| Crystal | Space group | System | Method | Work of adhesion Wad with α-Al₂O₃(0001) from a machine-learning potential (structure relaxed with that potential, not DFT) [J/m^2] |
|---|---|---|---|---|
| LuAl | Pm-3m | partner: sapphire(0001), face: (1 1 1) | a learned potential, on a structure that it relaxed and DFT didn't | 2.91 |